First-principles data

monoclinic Cu2ZnSi2 (C2/m), (001) biaxial strain, ε_∥ = +2%, ε_⊥ = 0 / HSEsol / calculated bandgap energy 0.00 eV